Co(CH<sub>2</sub>CHCH)(CO)<sub>3</sub>* → Co(CO)<sub>3</sub>* + CH<sub>2</sub>CHCH* on Co/Si-terminated CoSi<sub>2</sub>(110); harmonic transition-state theory on r²SCAN+rVV10//rev-vdW-DF2 (remark: the same calculation in rev-vdW-DF2 missed its lab check on barriers; further bonds break past the saddle); log₁₀ of the forward rate constant k<sub>f</sub> (s⁻¹) at 200 °C: 9.4; log₁₀ of the forward rate constant k<sub>f</sub> (s⁻¹) at 300 °C: 10.1; log₁₀ of the forward rate constant k<sub>f</sub> (s⁻¹) at 400 °C: 10.6; 300 °C reverse rate constant per site at unit coverages, log10(k/s⁻¹): -1.9